Simulation summary

(101) surface of α-cristobalite SiO₂ with 4.9 Q³ silanols/nm², band of the antisymmetric N-C stretch of CH3 bonded to N (mixed with the rock of CH3 bonded to N; one mode per cell) at the reacting site after the step O-H* + SiMe2(NMe2)2 → O-SiMe2(NMe2)* + HNMe2, 1.6 nm² cell | rev-vdW-DF2 (remark: the product may have lower forms) | ⟨d⟩ of the stretching bonds 1.474 angstrom
Co [Fm-3m, cubic], free-standing [111] NW (diameter 0.47 nm), 10 atoms per repeat | r²SCAN on rescaled PBEsol geometries (remark: not checked against measurements; partly reconstructed from the ideal cut; the density wasn't fully converged) | energy per atom relative to the bulk crystal at 0 K 1.566 eV/atom | excess energy per unit nominal surface area at 0 K 2.76 J m-2